- reaction Mo((CH3)3CN)2(N(CH3)2)N* → Mo((CH3)3CN)2N* + N(CH3)2* on Mo/N-terminated β-Mo2N(001): rev-vdW-DF2 (remark: the program warned about an electronic state) Mo-N distance in the transition state (breaking bond) 3.43 Å, magnitude of the transition state's imaginary frequency (rigid slab) 121 cm-1, net Bader charge on the adsorbate in the transition state -1.85 e, zero-point correction to the forward barrier -0.05 eV
- reaction Mo((CH3)3CN)* → Mo* + (CH3)3CN* on Si-terminated hexagonal MoSi2(10-11): rev-vdW-DF2 (remark: the saddle has no imaginary mode on a rigid slab; the barrier may be too low, as DFT didn't follow the whole path) Mo-N distance in the transition state (breaking bond) 3.31 Å, net Bader charge on the adsorbate in the transition state -1.34 e, zero-point correction to the forward barrier -0.01 eV
- the reaction Mo((CH3)3CN)2(N(CH3)2)2* → Mo((CH3)3CN)2(N(CH3)2)* + N(CH3)2* on Mo(110) precovered with 3.4 N(CH3)2 per nm², 1.75 nm² cell: rev-vdW-DF2 Mo-N distance in the transition state (breaking bond) 2.48 Å, magnitude of the transition state's imaginary frequency (rigid slab) 153 cm-1, net Bader charge on the adsorbate in the transition state -1.26 e, zero-point correction to the forward barrier 0.06 eV